[r2SCAN meta-GGA] monoclinic PdPtSr4 [C2/m]: formation energy = -0.5 eV atom⁻¹
[HSE06 hybrid DFT] monoclinic TaZnLaCaO6 [Cm]: computed Eg^dir = 5.672 eV
[DFT-LDA] A-type Y2O3 [P-3m1], +2.25% uniaxial strain along [1-100]: total energy per atom referenced to zero strain = 1.817 meV per atom, applied uniaxial stress (σ > 0 for tension) = 2.002 GPa
[r2SCAN meta-GGA] tetragonal InRuSc2 [P4/mmm], at 1.5 gigapascals: density of states within about 0.2 eV of the Fermi energy = 0.312 states/eV per atom, average electron speed at the Fermi level = 6.058 10⁵ m/s